Computed values

Q: What does r²SCAN give for a Zn atom (bonded to 4 O at 1.94 to 2.05 Å) in amorphous Ga-Zn oxide (Ga:Zn = 2:1) (defect-free, quenched sample 5) (remark: such values missed their lab check; a learned potential made the glass)?
A: The nuclear quadrupole coupling constant C_Q of ⁶⁷Zn is -20.8 MHz and the quadrupolar asymmetry parameter ηQ is 0.63.

Q: What does GGA-PBEsol give for polar orthorhombic (Pca21) Hf0.5Zr0.5O2 with Ga on 3.12% of the cation sites and P on 3.12% of the cation sites (stress-free, one quasi-random Hf15Zr15GaPO64 cell, uniform polarization reversal with the polar and spacer layers swapping roles) (remark: the same calculation in r2SCAN+rVV10 missed its lab check; another path to the same state is lower; real films switch at far lower fields)?
A: The intrinsic coercive field from the maximum slope of the switching path, forward is 20.5 MV/cm and the intrinsic coercive field from the maximum slope of the switching path, backward is 20.0 MV/cm.

Q: What does HSE give for the (Vac_O + Hf_In) complex in cubic In₂O₃ (on the In site with 6 O neighbours at a mean 2.19 Å, net spin 1 μB at charge +2 and 0 μB at charge +1) (remark: the pair isn't bound at some charges; such energies were too low in their lab check)?
A: The vertical photoionisation energy for electron release from charge state +1 is 1.02 eV.

Q: What does PBEsol on r2SCAN+rVV10 geometries give for a shorted capacitor of wurtzite AlN (0001) between Pt(111) electrodes (8 cation planes thick, fcc Pt strained to fit the film, abrupt single-domain model, with 1/3 N removed and 1/3 O added for each outermost cation at its top interface, polarized away from the top interface) (remark: the same calculation in HSE06 missed its lab check; an electrode reconstructed)?
A: The n-type SBH (polarization away from the interface) is 2.88 eV, the electron injection barrier at the electrode to which the polarization points is 2.99 eV, the hole SBH at the interface on the tail side of the polarization vector is 1.35 eV and the Schottky barrier for holes ΦBp (P toward the contact) is 1.24 eV.

Task: estimate the rev-vdW-DF2 result for adsorbed atomic Cl on Si-terminated NiSi₂(111) precovered with CO at 7.8 × 10¹⁴ cm⁻² (1.15 nm² cell) (remark: this method missed its lab check on clean surfaces; the layer rearranges into a lower form than its reference; an adsorbed state may be short-lived; the layer has a lower arrangement that the search missed; the layer is metastable).
Answer: energy of adsorption (negative = exothermic) -3.47 eV

Q: What does LC-ωPBE-D3(BJ)/SMD//B3LYP-D4 give for the aqueous cleavage of the Si-N bond of SiF2-NH in the ring SiF2NH(SiH2NH)3 (a cluster model of silicon nitride) by HF2⁻ (3 further explicit waters, etchant at 1 mol/L, associative path) (remark: this method missed its lab check; the change with temperature is unreliable; ωB97M-V's Si-N barriers are far below those from measured etch rates)?
A: The log10(k_Eyring/s⁻¹) per bond at 80 °C with 1 mol/L etchant is 5.9.

Q: What does r²SCAN give for an O atom (bonded to 1 In, 1 Ga and 1 Zn; 2.76 Å from the defect) at interstitial H (charge +1; as a hydroxyl; nearest metals In at 2.7 Å, In at 2.7 Å, In at 2.7 Å, In at 3.2 Å and In at 3.2 Å) in amorphous mixed oxide of indium, gallium and zinc in the atomic proportions 10:1:1 (remark: not checked against measurements; a learned potential made the glass; the structure isn't a minimum in HSE06; without the cell's charged background, about 0.2 eV higher per unit of positive charge; with the core hole its sign may differ)?
A: The O 1s XPS binding energy shift (initial-state approximation) referenced to the mean of all O sites in the defect-free film is -0.54 eV and the O 1s binding energy shift in the initial-state approximation, relative to the same atom without the defect is 0.12 eV.

Q: What does r²SCAN give for a Zn atom (bonded to 4 O; 3.51 Å from the defect) at an O vacancy (charge 0; the missing O was bonded to 1 Ga and 2 Zn; nearest metals Zn at 1.6 Å, Ga at 1.6 Å, Zn at 2.1 Å, Zn at 3.3 Å and Ga at 3.3 Å) in amorphous mixed oxide of indium, gallium and zinc in the atomic proportions 1:1:2 (remark: such values missed their lab check; a learned potential made the glass; includes a lasting rearrangement of the glass)?
A: The nuclear quadrupole coupling constant C_Q of ⁶⁷Zn is -15.1 MHz and the quadrupolar asymmetry parameter ηQ is 0.42.

Q: What does r²SCAN give for an O atom (bonded to 1 In and 3 Zn; 2.94 Å from the defect) at interstitial H (charge -1; as H on metal; nearest metals Zn at 1.7 Å, In at 1.9 Å, Zn at 2.7 Å, Zn at 2.8 Å and Zn at 3.0 Å) in amorphous In-Zn mixed oxide with a molar In-to-Zn ratio of 1:5 (remark: such values missed their lab check; a learned potential made the glass; usually not the lowest form at this charge; includes a lasting rearrangement of the glass; the sign means little, as η is near 1)?
A: The C_Q(¹⁷O) is 1.61 MHz and the quadrupolar asymmetry parameter ηQ is 0.90.

Q: What does r²SCAN give for an H atom (neighbours Zn at 1.60 Å (which has 3 O), Zn at 1.71 Å (3 O); nearest O at 2.63 and 2.75 Å) at an O vacancy holding one H (charge -1; as H on metal; the missing O was bonded to 1 In and 3 Zn; nearest metals Zn at 1.9 Å, Zn at 2.1 Å, In at 2.3 Å, Zn at 2.4 Å and Zn at 2.8 Å) in amorphous In-Zn mixed oxide with a molar In-to-Zn ratio of 1:2 (remark: such values missed their lab check, which had only other elements; a learned potential made the glass; it may ionize in a larger cell; metals trap two of the electrons, and in HSE06 such forms are almost never as stable as charge +1)?
A: The ²H quadrupolar coupling constant (C_Q) is 0.062 MHz and the quadrupolar asymmetry parameter ηQ is 0.42.

Task: estimate the r2SCAN on HSE06 geometries result for Y on Zr's site next to Y on Zr's site in ZrSiO4 (space group I41/amd) (charge -1, spin 1/2, about Cs symmetry, nucleus: Si with 4 O at 1.58 to 1.68 Å, 1.68 Å from the atom with the most spin) (remark: the isotropic part lacks core polarization).
Answer: isotropic hyperfine constant a(²⁹Si) 26.2 MHz and ²⁹Si dipolar hyperfine coupling T (A∥ = a_iso + 2T) -0.68 MHz

Q: What does PBE0-D3(BJ)/SMD//B3LYP-D4 give for water attack on cluster-modeled InN (InCl₂(H₂O)-NHIn(OH)₂(H₂O)) with In-N bond rupture in aqueous solution (3 further explicit waters, in pure water, hydrolysis) (remark: this method missed its lab check; includes the metal's uptake of water; the metal may hold too few waters; forms with a further bridge, which can be much lower, were left out)?
A: The ΔGRC relative to isolated reactants (T = 25 °C) is -17.1 kJ mol⁻¹, the Gibbs energy of the transition state relative to the separated reactants (In-N breaks and 2 H transfers, 25 °C) is 48.4 kJ/mol and the free energy of the product complex with respect to the isolated reactants at 25 °C is -34.0 kJ mol⁻¹.

Q: What does r2SCAN+rVV10 on rev-vdW-DF2 geometries give for an ordered monolayer of the phosphonic acid C18H39O3P (R-PO(OH)2 → RPO3H* + H*, R = octadecyl, H* on a surface anion) on clean AlN(101̄0) surface (3.24 molecules per nm², 1 per cell) (remark: not checked against measurements; protons moved, so the layer isn't quite the equation's product)?
A: The grafting energy per molecule from the vapour onto the ungrafted surface (favourable when negative) is -8.26 eV.

Task: estimate the GGA-PBEsol result for diffusion of the pair of substitutional C and a vacancy on N sites along the (11-21) twin boundary in WC-type TaN (remark: not checked against measurements).
Answer: migration barrier along [11̄00] 3.76 eV, migration barrier along [112̄6̄] 4.32 eV, lowest activation energy for migration along the boundary minus that in the bulk -0.32 eV and migration barrier in the easiest direction minus the bulk's, plus the segregation energy -1.78 eV

Task: estimate the ωB97M-V//ωB97X-D3(BJ) result for the gas-phase dissociative ionization e⁻ + Cr(CO)5(NCMe) → Cr(CO)5 + MeCN⁺ + 2 e⁻ (NCMe: acetonitrile) (remark: not checked against measurements).
Answer: thermodynamic energy threshold E_thr at 0 K 13.07 eV

Task: estimate the optB88-vdW//rev-vdW-DF2 result for the reaction SiH2Cl2* → SiH2Cl* + Cl* on Si-terminated IrSi(011) (axes b < a < c) precovered with 8.9 Cl per nm² (1.57 nm² cell) (remark: the same calculation in rev-vdW-DF2 missed its lab check on clean surfaces' barriers; the layer rearranges into a higher form than its reference, and a lower one may exist).
Answer: transition-state energy relative to the adsorbed reactant 0.98 eV, reverse Ea relative to isolated adsorbed products 0.84 eV and transition-state energy referenced to the vapor-phase reactant 0.55 eV

Q: What does r2SCAN+rVV10//rev-vdW-DF2 give for SiCl₄ adsorbed at 4.8 CH₃ nm⁻² precoverage on the Si-terminated tetragonal WSi₂(112) surface (1.24 nm² cell) (remark: the same calculation in rev-vdW-DF2 missed its lab check on clean surfaces)?
A: The energy of adsorption (negative = exothermic) is -0.27 eV and the change in E_ads with respect to the pristine surface (positive = less strongly bound) is 0.15 eV.

Task: estimate the HSE result for a Ti_La center in hexagonal La₂O₃ (charge 0, spin 1/2, about Cs symmetry, nucleus: O with 1 Ti at 1.91 Å and 3 La at 2.50 to 2.58 Å, 1.91 Å from the atom with the most spin, mean of 2 alike).
Answer: smallest-magnitude principal value of the ¹⁷O hyperfine tensor 2.00 MHz, ¹⁷O A-tensor eigenvalue of intermediate magnitude 4.28 MHz, ¹⁷O principal hyperfine coupling constant (largest in magnitude) 5.67 MHz and core spin-polarisation contribution to A_iso(¹⁷O) -1.86 MHz

Task: estimate the r2SCAN+rVV10 result for the band of the skeletal bend at SiH2 bonded to N and O (mixed with the skeletal bend at C bonded to three C and N; rock of CH3 bonded to C; one mode per cell) at the reacting site before the step O-H* + O-SiH2(NHtBu)* → (O)2SiH2* + tBuNH2 (earlier: SiH2(NHtBu)2 binds at O-H and loses NHtBu as tBuNH2) on amorphous InGaZnO4 with 6.9 OH per nm² (1.2 nm² cell) (remark: not checked against measurements; one small patch, and a learned potential made the glass).
Answer: IIR per cell (E ⊥ surface) 1.5 km/mol

Q: What does r2SCAN ΔSCF on r2SCAN+rVV10 geometries give for a surface Al atom (bonded to 3 O, and to N of the adsorbate; 0.4 Å above the adsorbate-free surface's top heavy atom; Al-O 1.72 to 1.73 Å, Al-adsorbate N 1.99 Å) beside intact adsorbed Ta(NMe2)5 on bare α-Al₂O₃ (0001) substrate (coverage 0.73 per nm²) (remark: its lab check passed, but had no case like this; partly dissociated, with a bond stretched by over 18%; its calibration, in a metal, may not carry over; at best metastable, as a reacted form is lower)?
A: The EB(Al 2p3/2) (adsorbate-free surface E_vac = 0, calibrated to one experimental line) is 78.02 eV.

Q: What does r²SCAN give for Ni migration by the vacancy mechanism in W (space group Im-3m) (path: the lowest for long-range travel, on W's site, paired with a vacancy of W) (remark: the same calculation in PBEsol missed its lab check)?
A: The lowest principal value of the migration dipole tensor, P_saddle − ⟨P_ground⟩ with the ground state averaged over its orientations (positive when it dilates the lattice) is -4.7 eV, the second-largest eigenvalue of the migration dipole tensor P_sad − ⟨Pgs⟩, ground state averaged over its orientations, positive sign for dilation is 2.4 eV and the largest eigenvalue of ΔPij = Pij(saddle) − ⟨Pij(ground state)⟩ averaged over orientations (positive for lattice expansion) is 2.8 eV.

Q: What does GGA-PBEsol give for the band of the O-H stretch of weakly hydrogen-bonded OH bonded to Si (the higher in wavenumber of 2 such; 2 modes per cell) at the reacting site before the step O-H* + Hf(OEt)4 → O-Hf(OEt)3* + EtOH on α-cristobalite SiO2(101) with 4.9 single silanols per nm² (1.6 nm² cell) (remark: not checked against measurements)?
A: The IIR per cell (E ⊥ surface) is 3.4 km/mol.

Q: What does HSE06 (partly with r2SCAN force constants) + T-matrix and Boltzmann transport give for a Cr_Ga center in GaN (neutral, 3 unpaired electrons, 1e20 defects/cm³, averaged over directions) (remark: the same calculation in r2SCAN missed its lab check; leaves out scattering by the defect's spin or reorientation; from a small supercell, whose images affect the defect strongly; the force constants are rough)?
A: The loss of lattice thermal conductivity (LTC) at 300 K is 44 % and the defect contribution to the thermal resistivity at 300 K is 3.3 m K/kW.

Q: What does r2SCAN+rVV10 give for 4H-SiC(000-1), with one H on each top C atom, after replacing 6.1 H per nm² by F (0.98 nm² cell) (remark: a rebuilt layer, which a real surface needn't reach; on the hexagonally stacked one of this polytype's two terraces; this method missed its lab check on level shifts)?
A: The change in the vacuum level from the unmodified surface, with potentials aligned deep in the slab is 2.27 eV.

Task: estimate the r²SCAN result for an interstitial Mn in organosilicate glass (SiCOH) with CH₂ making up a quarter of the inter-silicon bridges (Fermi level at mid-gap) (remark: not checked against measurements; the glass is a bond-switching model; no lower charge was tried).
Answer: equilibrium charge state 0.00 e

Task: estimate the DD-RSH-CAM result for F on Te's site in 2H-MoTe2 (space group P63/mmc).
Answer: distance between F and its nearest neighbor Mo in the 0 charge state 2.12 Å and F off-site displacement, q = 0 0.72 Å

Task: estimate the PBEsol ΔSCF on r2SCAN+rVV10 geometries result for a surface Rh atom (bonded to 9 Rh, and to C of the adsorbate; 0.1 Å above the adsorbate-free surface's top heavy atom) beside the adsorbed product of the step Me* → CH2* + H* (earlier: Me is adsorbed alone) on bare Rh(111) surface (coverage 1.01 per nm²) (remark: the product may have lower forms).
Answer: Rh 3d5/2 core-level binding energy relative to EF (calibrated against one experimental peak) 307.06 eV and Rh 3d5/2 core-level shift with respect to the substrate line -0.15 eV

Q: What does r2SCAN ΔSCF on r2SCAN+rVV10 geometries give for a C atom (in C6H15O3Si; bonded to 2 H, O and C; C-O 1.49 Å, C-C 1.50 Å) of reacted Si(OEt)4 (split into C6H15O3Si (on Hf and O) and C2H5O (on Hf)) on bare, unpassivated (001) surface of the monoclinic polymorph of HfO₂ (coverage 0.95 per nm²) (remark: not checked against measurements; the surface is metastable, as it has a lower form; other products may be lower)?
A: The C 1s core-level shift (CLS) vs. gas-phase TEOS C bonded to 2 H, O and C is 0.93 eV, the initial-state part of the C 1s shift (relative to C bonded to 2 H, O and C in gaseous Si(OEt)4) is 2.30 eV and the final-state (screening) part of the C 1s shift (relative to C bonded to 2 H, O and C in gaseous Si(OEt)4) is -1.37 eV.

Task: estimate the HSE06-D3(BJ)//r2SCAN+rVV10 result for the etch step *AsH2 + *AsH → *As + AsH3(g) (AsH3 forming from AsH2 and a neighbouring AsH; once the site has reacted with 3 HBr) on bare GaAs(110) (1.35 nm² cell) (remark: not checked against measurements; the initial surface may have a lower form).
Answer: ΔE‡ 0.56 eV

Q: What does rev-vdW-DF2 give for a single Zr adatom on clean RuAl(110) (remark: the same calculation in r2SCAN+rVV10 missed its lab check on barriers)?
A: The ΔE_hop, easy direction is 1.185 eV and the hopping diffusion barrier along the second easiest direction is 1.205 eV.

Task: estimate the optB88-vdW//rev-vdW-DF2 result for the reaction Mo(PhEt)2(g) + 32 H2O(g) → Mo(s) + 16 CO2(g) + 42 H2(g) (PhEt: ethylbenzene) (remark: this method missed its lab check, putting depositions too far uphill).
Answer: reaction energy (electronic) 13.68 eV, thermodynamic driving force as ΔG of reaction at 200 °C, each gas at 1 bar -6.55 eV, thermodynamic driving force as ΔG of reaction at 300 °C, each gas at 1 bar -9.22 eV and thermodynamic driving force as ΔG of reaction at 400 °C, each gas at 1 bar -12.01 eV

Task: estimate the TASK result for a Ge vacancy with added H near the interface of pseudomorphic Si0.5Ge0.5 on Si(001) (3.5 Å into the Si0.5Ge0.5 from interface 1) (remark: one site in one model; shallow levels aren't counted).
Answer: preferred charge state in the p-type limit (Fermi level at the Si₀.₅Ge₀.₅ VBM) 0.00 e and stable charge state at the CBM of Si₀.₅Ge₀.₅ -2 e